optB88-vdW//rev-vdW-DF2 gives SiH3 adsorbed on Ru(0001) precovered with 7.9 O per nm² (1.02 nm² cell) (remark: the same calculation in rev-vdW-DF2 missed its lab check on clean surfaces) a formation energy relative to SiH4(g) and H2(g) of -1.47 eV and a weakening of adsorption relative to the clean surface (positive if weaker) of 0.91 eV.